With DFT-LDA, we obtain for Li2TiF6 in P-31m (remark: doubtful: it includes the strain energy of another functional's geometry) an enthalpy of formation of -3.44 eV/atom.
Calculations on AgBiF4 in I41/amd (+1.6% biaxial strain in the (001) plane) with r2SCAN meta-GGA yield an average volume per atom of 15.4 Å³/atom.